Calculated properties

formula	space group	system	experimental value	functional	result
C15 Laves phase BaPd2	-	element: H	-	the filling of voids (a learned potential's choice of filling)	moles of H atoms taken up per mole of host formula units 0.5
Fe3Ir2	P-3m1, #164	-	-	DFT-r2SCAN	mean atomic volume 13.2 A^3/atom
O3-Na3Ni2O6Sb	-	-	-	DFT-r2SCAN	D_calc 5.19 g/cm^3; decomposition energy (negative if stable) -45 meV/atom; cohesive energy (E_coh) 4.33 eV per atom
potassium rhodanide	Pbcm, #57	-	density 1.886 g/cm³ (orthorhombic)	DFT-r2SCAN	D_calc 1.92 g/cm^3; decomposition energy (negative if stable) 34 meV/atom; cohesive energy (E_coh) 4.58 eV per atom